- Ga₂Pd₄Mg₃ in P-3m1, +2.4% isotropic strain within the (0001) plane: optB86b-vdW mean density of states in a window of roughly ±0.2 eV centred on EF 0.370 states/eV per atom
- C15 Pt₂Pu: HISS (remark: doubtful: the average over energy may be far from the value at the Fermi level itself, and can even change the other way) mean density of states in a window of roughly ±0.2 eV centred on EF 0.716 states/eV per atom
- Pd₆Si in P4/mmm, under an applied pressure of 6 GPa: DFT-HSE06 mean density of states in a window of roughly ±0.2 eV centred on EF 0.308 states/eV per atom
- InNiPdSb in P4mm: DFT-HSE06 mean density of states in a window of roughly ±0.2 eV centred on EF 0.293 states/eV per atom, average Fermi velocity 7.707 10⁵ m/s
- TiTlBr6 in R-3, on the lattice of TiInBr6: DFT-PBEsol mean density of states in a window of roughly ±0.2 eV centred on EF 0.395 states/eV per atom
- Au2Pt7 in P-31m, on the lattice of Ru2Pt7: r2SCAN+SOC mean density of states in a window of roughly ±0.2 eV centred on EF 1.110 states/eV per atom
- BrI in F-43m: M11-L mean density of states in a window of roughly ±0.2 eV centred on EF 2.967 states/eV per atom, average Fermi velocity 1.755 10⁵ m/s
- nickel monoaluminide (NiAl) in R-3m: HSE03 mean density of states in a window of roughly ±0.2 eV centred on EF 0.270 states/eV per atom, average Fermi velocity 9.114 10⁵ m/s
- Cd₃Y in Cmcm, under an applied pressure of 2 GPa: DFT (LDA) mean density of states in a window of roughly ±0.2 eV centred on EF 0.558 states/eV per atom
- BiIn₂Pd₆Sb in P-6m2, fixed Ni₆In₂BiSb cell: DFT-PBEsol mean density of states in a window of roughly ±0.2 eV centred on EF 0.366 states/eV per atom
- L12 PtFe₃: DFT-r2SCAN mean density of states in a window of roughly ±0.2 eV centred on EF 0.959 states/eV per atom, average Fermi velocity 3.057 10⁵ m/s, spin polarization P close to the Fermi level -79.55 %, highest spin moment of any atom 3.050 Bohr magnetons [experiment: ordered moment 2.7 μB (Cu3Au type, for Fe, 4.2 K, atomically ordered)]
- Al₂In₂NAs₃ in Amm2, [100]–[001] shear strain: +2.25%: DFT-PBEsol (remark: doubtful: the average over energy may be far from the value at the Fermi level itself, and can even change the other way) mean density of states in a window of roughly ±0.2 eV centred on EF 0.128 states/eV per atom
- Tl₃AgAu₂Ca₃ in P-62m, +3% isotropic strain within the (0001) plane: DFT-r2SCAN (remark: doubtful) mean density of states in a window of roughly ±0.2 eV centred on EF 0.539 states/eV per atom, strain energy per atom 12.91 meV per atom
- Sn₂NiZr₆ in P-62m, fixed Zr₆NiGa₂ cell: DFT-PBEsol mean density of states in a window of roughly ±0.2 eV centred on EF 0.942 states/eV per atom
- WNa₂F₆ in Immm: r2SCAN-L mean density of states in a window of roughly ±0.2 eV centred on EF 1.022 states/eV per atom
- InAg₇ in Fm-3m: DFT (LDA) mean density of states in a window of roughly ±0.2 eV centred on EF 0.210 states/eV per atom
- CuNi2In in I-4m2: DFT-PBEsol mean density of states in a window of roughly ±0.2 eV centred on EF 0.573 states/eV per atom, average Fermi velocity 4.966 10⁵ m/s
- MgTi₄SiC₂ in P-6m2: DFT-r2SCAN mean density of states in a window of roughly ±0.2 eV centred on EF 0.468 states/eV per atom, G_VRH 79.89 GPa, Young's modulus E in the Hill approximation 198.5 GPa, single-crystal elastic constant C11 276.4 GPa, single-crystal elastic constant C12 73.76 GPa, single-crystal elastic constant C13 52.65 GPa
- LiOsBr6 in R-3m, at 1 GPa: DFT-PBEsol mean density of states in a window of roughly ±0.2 eV centred on EF 0.960 states/eV per atom
- GaNiAuTi in F-43m: LDA (VWN) mean density of states in a window of roughly ±0.2 eV centred on EF 0.625 states/eV per atom, average Fermi velocity 3.867 10⁵ m/s
- Co₂VTa₃ in Fmm2, uniaxially strained by +1% along [001]: optPBE-vdW mean density of states in a window of roughly ±0.2 eV centred on EF 0.957 states/eV per atom, strain energy per atom 0.796 meV per atom, σ (uniaxial, tension positive) 1.719 GPa
- GaAg₂Ca₃ in P4/mmm, -2% isotropic strain within the (100) plane: DFT-HSE06 mean density of states in a window of roughly ±0.2 eV centred on EF 0.585 states/eV per atom, average in-plane stress (tensile positive) -1.230 GPa
- InFe₇N₂ in P4/mmm: WC mean density of states in a window of roughly ±0.2 eV centred on EF 0.952 states/eV per atom, spin polarization P close to the Fermi level -46.98 %, highest spin moment of any atom 2.572 Bohr magnetons
- half-Heusler NiErSb in F-43m: DFT-r2SCAN mean density of states in a window of roughly ±0.2 eV centred on EF 1.986 states/eV per atom, average Fermi velocity 0.163 10⁵ m/s, spin polarization P close to the Fermi level -99.22 %, G_VRH 62.90 GPa, Young's modulus E in the Hill approximation 155.6 GPa, single-crystal elastic constant C11 204.7 GPa